Li₃Ca₂AlAs₂Se₂ in P2/m, #10, neutral Se-site vacancy
functional: r²SCAN+rVV10
vacancy-induced Δμ_tot: 0.00 μB

cubic antiperovskite Ca₃AuN, neutral N-site vacancy
functional: r2SCAN meta-GGA
vacancy-induced Δμ_tot: 0.00 μB

Ti₂GeO₆ in P4₂/mnm, #136, neutral O-site vacancy
functional: r2SCAN meta-GGA
remark: unsure
vacancy-induced Δμ_tot: 0.00 μB

ordered Rb₀.₅K₀.₅Si in I4₁/acd, #142, neutral K-site vacancy
functional: r2SCAN meta-GGA
vacancy-induced Δμ_tot: 0.78 μB

monoclinic Li₂MnO₃, neutral O-site vacancy
functional: r²SCAN+rVV10
vacancy-induced Δμ_tot: 0.00 μB

CaHf8Zr12Nb6N27 in Fm-3m, neutral N vacancy
functional: DFT (PBEsol)
vacancy-induced Δμ_tot: 0.00 μB

BeCo₂Al₆O₁₂ in P3̄m1, #164, neutral O-site vacancy
functional: r²SCAN+U
vacancy-induced Δμ_tot: 0.00 μB

Al38VN39 in P31m, neutral N vacancy
functional: r2SCAN meta-GGA
vacancy-induced Δμ_tot: 1 μB

Tc₃NiPd₂ in P2₁/m, #11, neutral Ni-site vacancy
functional: r2SCAN meta-GGA
vacancy-induced Δμ_tot: 0.00 μB

CaPbTe2 in I41/amd, neutral Te vacancy
functional: r²SCAN+rVV10
vacancy-induced Δμ_tot: 0.00 μB

Ni₁₃Pd₅In₆N₄ in P4/mmm, #123, neutral N-site vacancy
functional: r2SCAN meta-GGA
vacancy-induced Δμ_tot: 0.00 μB

CeFeGe₂ in P1̄, #2, neutral Fe-site vacancy
functional: r2SCAN meta-GGA
vacancy-induced Δμ_tot: 2.42 μB